{"compound": "ordered Sr0.5Ca0.5F2", "space_group": "R-3m, rhombohedral", "system": "(0001) biaxial strain, ε = +3%", "method": "GW (G0W0@PBE)", "calculated Eg (direct) [eV]": 10.27}